| Compound | Space group | Case | Theory | Remark | Result |
|---|---|---|---|---|---|
| Ru5Ni3 intermetallic | Im-3m, No. 229 | - | PET-OMat-S (machine-learned potential) | doubtful: the cell is unstable against strain in DFT | elastic modulus C11 190.9 GPa; elastic modulus C12 280.4 GPa; elastic modulus C44 167.0 GPa |
| AgPd2Zn | P4/mmm | started as Cmmm | PET-MAD-S 1.6 (machine-learned potential) | - | Debye temperature from elastic constants 239.0 K |
| Li3SbSe4 | I4/mmm, No. 139 | - | PBEsol | - | volume per atom 20.0 Å³/atom |
| ordered ScTe0.5S0.5 | R-3m, No. 166 | on the lattice of Y2TeS | HSE06 | - | DOS near E_F (about ±0.2 eV) 0.329 states/eV per atom; avg. Fermi velocity v_F 2.645 10⁵ m/s |
| GaB4As3PSb | P1 | at 12 GPa | HSE06 | - | maximum first-shell B–neighbour separation r_max 2.220 angstrom; ΔV/V -7.901 % |
| Ni6Al5Sn intermetallic | Cmmm, No. 65 | - | HSE06 | - | DOS near E_F (about ±0.4 eV) 0.271 states/eV per atom |
| BiK4Na2P | P-6m2, No. 187 | - | WC | - | volume per atom 34.5 Å³/atom |
| Cd2PbSe2Te | P3m1, No. 156 | - | rMS-RPBEl | - | volume per atom 26.9 Å³/atom |
| Sr3C | Cmme | on the lattice of Ba3C | HSE06 | - | DOS near E_F (about ±0.2 eV) 0.877 states/eV per atom |
| TiPdAu6 intermetallic | C2/m, No. 12 | +2% uniaxial strain along [100] | PBEsol | - | DOS near E_F (about ±0.2 eV) 0.619 states/eV per atom; strain energy E_s 1.753 meV atom⁻¹; σ (uniaxial, tension positive) 1.626 GPa |
| silver cyanide | R3m, No. 160 | -0.5% biaxial strain in the (11-20) plane | TPSSh | - | computed smallest direct gap 4.637 eV |
| InAl2NP2 | P3m1 | - | PBEsol | - | volume per atom 18.4 Å³/atom |